DFT results

r2SCAN molecular dynamics gives the recoil ejection of O from the surface of aminated monoclinic HfO2 (001) carrying 3.8 μ-NH2 per nm² plus 3.8 μ-OH per nm² (outward normal impulse on the oxygen atom, bound to the surface via 3 hafnium neighbors and recessed 2.63 Å from the highest atom, recoil energy 12.42 eV, one trajectory in a 1.06 nm² cell at 0 K) a restoring force F acting on the recoiling O atom at 42.02 fs of 1.39 eV/Å, a restoring force F acting on the recoiling O atom at 51.02 fs of 1.01 eV/Å, a restoring force F acting on the recoiling O atom at 63.02 fs of 0.42 eV/Å and a restoring force F acting on the recoiling O atom at 75.02 fs of 0.29 eV/Å.